Calculated properties

According to DFT (LDA), tetragonal ordered Cd₀.₅Hg₀.₅S (100) (space group P-4m2) (6.2 Å film) has a VBM depth below vacuum of 5.80 eV.

According to DFT (LDA), a 2D slab of rhombohedral ScSiSe₃ (space group R-3) (4 layers) has a VBM depth below vacuum of 6.29 eV.

At the HSEsol level, the (110) surface of SrAuP (space group P213) (9.3 Å film) shows a VBM depth below vacuum of 2.75 eV.

According to vdW-DF2, monoclinic Lu₂Si₂O₇ (010) (space group P2₁/c) (15.9 Å film) has a VBM depth below vacuum of 7.10 eV.

At the HISS level, an As dopant on a P site in a sheet of AlNaP₂Se₆ (12.5% As) shows a VBM depth below vacuum of 7.15 eV.

At the DFT-HSE06 level, monoclinic Ti₃Ba₂Se₈ (110) (space group C2/m) (6.6 Å film) shows a VBM depth below vacuum of 5.07 eV.

At the N12 level, the (010) surface of Cd4ZnTe5 (space group Cm) (9.0 Å film) shows a VBM depth below vacuum of 5.04 eV.

According to rMS-RPBEl, monoclinic GaCdAgTe₃ (010) (space group Cm) (4.4 Å film) has a VBM depth below vacuum of 5.07 eV.

At the PBEsol+D3(BJ) level, rhombohedral AuLaS₂ (10-10) (space group R-3m) (7.7 Å film) shows a VBM depth below vacuum of 4.30 eV.

According to PBEsol+D3(BJ), the (10-10) surface of Ga6P5As (space group P31m) (17.4 Å film) has a VBM depth below vacuum of 5.20 eV.

According to DFT-r2SCAN, the (001) surface of FeNb2O6 (space group C2/m) (6.0 Å film) has a VBM depth below vacuum of 3.59 eV.

According to SG4, orthorhombic Lu₂S₂Te (010) (space group Immm) (13.1 Å film) has a VBM depth below vacuum of 5.33 eV.